We ran HSE on TaAgCu₄ (F4̄3m) (using the TaRhCu₄ cell parameters) and found that its N(E) within ~0.2 eV of EF is 0.167 states/eV per atom.